Calculated properties

Crystal, Symmetry, Case, Method, Remark, Result
Ti2NbTe6, "C2/m, No. 12", -, optB88-vdW, -, formation energy per atom -0.69 eV atom⁻¹
CdCN2, "R-3m, No. 166", "(11-20) facet, 8.8 Å thick layer", GAM, doubtful: it includes the strain energy of another functional's geometry, surface energy per unit area 0.45 J/m^2
alpha-TiCr2, -, "substitutional In on the Ti site (In_{Ti}), 1 of 8 replaced", r²SCAN, -, unit-cell edge length a 6.829 Å; average distance from the dopant site to its 16 nearest neighbors 2.886 Å; volume change per atom 0.908 %
ordered Mg0.1Zn0.3Cd0.6S0.2Te0.8, "P1, No. 1", -, PET-MAD-S 1.6 (machine-learned potential), -, shear modulus (VRH average) 16.25 GPa; E_VRH 43.30 GPa; largest normal-mode wavenumber at the simulation cell's Brillouin-zone center 327.9 1/cm; enthalpy of mixing ΔH_mix from the Imm2 end members Mg2Cd3STe4 and Zn2Cd3STe4 0.987 meV per atom; ν_VRH 0.332; polycrystalline P-wave velocity 3.474 km s⁻¹